{"formula": "ZnTaO3", "sg": "P-1", "case": "(10-1) facet", "xc": "r²SCAN", "surface energy [J/m2]": 0.6}
{"formula": "ScHf3Zr2CuTe2", "sg": "P3121", "xc": "r2SCAN+rVV10", "volume [Å³/atom]": 21}
{"formula": "Co3Si4O10Cl2", "sg": "P-1", "xc": "r2SCAN+U+rVV10", "density [g/cm³]": 3.77}
{"formula": "antiperovskite Ni3InN", "xc": "r²SCAN", "bulk modulus [GPa]": 203}
{"formula": "Y2BiO", "sg": "P4/nmm", "case": "(001) surface", "xc": "r²SCAN", "surface energy [J/m2]": 0.7}
{"formula": "SrNiH3", "sg": "Pm-3m", "xc": "r²SCAN", "least plasma energy over polarisations [eV]": 4.89, "ratio of the second-greatest to the greatest of the three principal plasma energies": 1, "share of sunlight that a flat surface absorbs [%]": 44, "transmittance of daylight through a film 200 nm thick [%]": 6, "plasmonic quality −ε1/ε2 at 555 nm": 0.00, "reflectance at 555 nm [%]": 14}
{"formula": "Mg5Zn(NO3)(OH)7F4", "sg": "P21", "xc": "r2SCAN+rVV10", "magnetic moment [μB/atom]": 0.0}
{"formula": "YAgO2", "sg": "R-3m", "xc": "fully quasi-harmonic phonons in HSE06 (with r2SCAN's k-mesh correction)", "mean linear thermal expansion at 300 K in the full quasi-harmonic approximation by HSE06 [10⁻⁶/K]": 4.8}
{"formula": "Bi2O2S", "sg": "Pnnm", "case": "carriers: holes", "xc": "PBEsol, with HSE06's band energies", "hole mobility from full matrix elements, along the best axis [cm²/(V s)]": 39, "weighted hole mobility [cm²/(V s)]": 82, "momentum relaxation time of holes [fs]": 10, "size of the Seebeck coefficient with 10¹⁸ holes per cm³, by that model [μV/K]": 540, "acoustic phonons' share of the holes' resistance, to the nearest 5% [%]": 0.00, "holes' density-of-states mass on HSE06's bands [mₑ]": 2.73}
{"formula": "AgIn3Te5", "sg": "R3", "xc": "r2SCAN+rVV10", "magnetic moment [μB/atom]": 0.0}
{"formula": "Cs2Sr2SbAsO6", "sg": "P3", "xc": "r²SCAN", "formation energy [eV/atom]": -2.2}
{"formula": "Ti6Fe6H", "sg": "P4/mmm", "xc": "r²SCAN", "bulk modulus [GPa]": 114}
{"formula": "Mg2PdH4", "sg": "C2/c", "xc": "Meep, on r2SCAN with the gap of HSE06", "wire-grid extinction ratio at 193 nm [dB]": 18.2, "wire-grid transmittance at 193 nm [%]": 27}
{"formula": "LaBiO2Te", "sg": "Cmcm", "case": "(131) facet", "xc": "r2SCAN+rVV10", "surface energy [J/m2]": 0.8}
{"formula": "Sr3Fe2O5Cl2", "sg": "I4/mmm", "xc": "r2SCAN+U", "density [g/cm³]": 4.67, "energy above competing phases [meV/atom]": -18}
{"formula": "ZrCoBi", "sg": "F-43m", "xc": "r²SCAN", "density [g/cm³]": 10.09, "energy above competing phases [meV/atom]": -94, "cohesive energy [eV/atom]": 4.65}
{"formula": "GaSb-I", "xc": "HSE06, on the structure from r2SCAN+rVV10, of the electrons alone, at long wavelengths", "birefringence in HSE06": 0.000, "refractive index in HSE06": 3.703, "experiment": "refractive index 3.843 (at 10600 nm)"}
{"formula": "BaSr7Ga4Nb4O24", "sg": "P-43m", "case": "(110) facet", "xc": "r²SCAN", "surface energy [J/m2]": 1.4}
{"formula": "Na3Mn6Ga2As6Te2", "sg": "P-3m1", "xc": "r²SCAN", "largest atomic moment [μB]": 4.02, "magnetisation [T]": 0.00, "size of the spin polarisation at Fermi level [%]": 0.00, "lead of parallel spins over the best other order [meV per magnetic atom]": -216}
{"formula": "ScInSe2", "sg": "R-3m", "xc": "HSE", "computed band gap [eV]": 0.5}
{"formula": "LiLaMg2", "sg": "Cmcm", "case": "(112) facet", "xc": "r²SCAN", "work function [eV]": 3.3}
{"formula": "TaNiPt2", "sg": "I4/mmm", "case": "(213) surface, no spin", "xc": "r²SCAN", "work function [eV]": 4.9}
{"formula": "LaMoN3", "sg": "C2/c", "case": "temperature: 300", "xc": "Boltzmann equation in PET-MAD, on a structure that the potential relaxed and DFT didn't", "share of the lattice thermal conductivity that is tunnelling between modes at 300 K by the Boltzmann equation in a learned potential [%]": 50.21, "share of the heat-carrying phonons' scattering that is by four-phonon collisions at 300 K by the Boltzmann equation in a learned potential [%]": 12.9, "free path beyond which half of the heat is carried at 300 K by the Boltzmann equation in a learned potential [nm]": 1.6, "lattice thermal conductivity along a at 300 K by the Boltzmann equation in a learned potential [W/(m K)]": 0.77, "lattice thermal conductivity along b at 300 K by the Boltzmann equation in a learned potential [W/(m K)]": 0.66, "lattice thermal conductivity along c at 300 K by the Boltzmann equation in a learned potential [W/(m K)]": 1.04}
{"formula": "Hf4C3N", "sg": "Pm-3m", "xc": "r²SCAN", "ratio of the second-greatest to the greatest of the three principal plasma energies": 1, "share of sunlight that a flat surface absorbs [%]": 53, "transmittance of daylight through a film 200 nm thick [%]": 0.00, "plasmonic quality −ε1/ε2 at 555 nm": 0.00, "reflectance at 555 nm [%]": 33, "contrast of the reflectance between polarisations at 555 nm [points]": 0}
{"formula": "Sn2SiS4", "sg": "P21", "xc": "r2SCAN+rVV10", "magnetic moment [μB/atom]": 0.0}
{"formula": "SrZn2Sb2", "sg": "C2/m", "xc": "r2SCAN+rVV10", "magnetic moment [μB/atom]": 0.0}
{"formula": "GaSi4As", "sg": "P212121", "case": "(013) facet", "xc": "r²SCAN", "surface energy [J/m2]": 1.2}
{"formula": "Ga2AlP3", "sg": "Pmma", "xc": "r²SCAN", "volume [Å³/atom]": 20}
{"formula": "ScTi4B6C2", "sg": "R-3m", "xc": "r²SCAN", "resistivity at 300 K of a square wire 8 nm wide in r2SCAN [μΩ cm]": 30.8}
{"formula": "Sn2GeTe3", "sg": "Pnma", "xc": "r2SCAN+rVV10", "lattice thermal conductivity in its best direction at 300 K by the Boltzmann equation in r2SCAN [W/(m K)]": 1.59}
{"formula": "BaZn2O3", "sg": "Immm", "xc": "r²SCAN", "computed band gap [eV]": 2.1}
{"formula": "Na2BiSbSe4", "sg": "C2", "xc": "r2SCAN, of the electrons alone, at long wavelengths", "birefringence": 0.636, "refractive index": 3.184}